Q: What does PBEsol give for Sc7In3 intermetallic (Immm) (wavelength: 633, thickness: 10)?
A: The red-green coordinate a* minus yellow-blue coordinate b* is -0.2.

Task: estimate the r2SCAN result for a (2 1 1)-oriented surface of full-Heusler Pd2MnGe.
Answer: work function Φ 4.4 eV

Task: estimate the r2SCAN+rVV10 result for CdAsP (C2).
Answer: modulus of rigidity 25 GPa and Young's modulus of elasticity 65 GPa

Task: estimate the r2SCAN result for a (2 1 0)-oriented surface of In3Si23 (indium silicide) (Pm-3n).
Answer: surface energy σ 0.9 J/m2

Task: estimate the r2SCAN, from the optical spectrum result for Ti6Sn2O (I4/mmm).
Answer: plasma frequency ωp of the free electrons 1.88 eV

Q: What does HSE06 give for Bi3AlS6 (P21/m)?
A: The calculated electronic band gap is 1.9 eV.

Q: What does HSE06 give for Rb2Mn3O4 (rubidium manganese oxide) (Ibam) (temperature: 300) (remark: without scattering by spins)?
A: The phonon thermal conductivity in the direction of highest conductivity at 300 K from HSE06 Boltzmann transport calculations is 1.88 W m⁻¹ K⁻¹, the direction-averaged LTC in the isotopically pure limit at 300 K (phonon BTE at the HSE06 level) is 1.37 W m⁻¹ K⁻¹, the BTE-calculated a-axis lattice thermal conductivity κL at T = 300 K at the HSE06 level is 1.88 W m⁻¹ K⁻¹, the lattice thermal conductivity along the b axis at 300 K from the Boltzmann transport equation with HSE06 is 1.24 W m⁻¹ K⁻¹ and the κL along c at 300 K (HSE06, phonon BTE) is 0.99 W m⁻¹ K⁻¹.

Task: estimate the r2SCAN result for Li3ZnNb4O12 (lithium zinc niobium oxide) (P1).
Answer: net spin moment 0.0 Bohr magnetons per atom